Simulation summary

Within GGA-PBE, monoclinic W$_{3}$VSe$_{6}$Te$_{2}$ (Pm, No. 6) (remark: doubtful) is found to have an average DOS within approximately ±0.4 eV of the Fermi level of 0.288 states/eV per atom.
cubic ordered Zn$_{0.25}$Cd$_{0.75}$O (Pm-3m, No. 221) was studied in r²SCAN (remark: doubtful: it includes the strain energy of another functional's geometry), where its formation energy per atom equals -1.3 eV/atom.
Within optB88-vdW, trigonal InAuBaAs$_{2}$ (P3m1, No. 156) is found to have a lowest zone-centre optic mode frequency (negative when imaginary) of 38.17 cm⁻¹.
tetragonal CuAuBr$_{2}$ (P-4m2, No. 115) was studied in PBE+D4 (remark: doubtful: the gap is so narrow that the bands may be inverted), where its m$_{e}$* equals 0.13 m₀.